DFT results

* NbSi2 (P6222), dissolved Ge, rich limits set by the pure elements or spontaneous vacancies, ignoring other compounds: PBEsol on r²SCAN geometries (remark: not checked against measurements) equilibrium activation energy of diffusion as an interstitial, from its most stable site (Nb-rich) 4.97 eV, equilibrium activation energy of diffusion as an interstitial, from its most stable site (Si-rich) 3.99 eV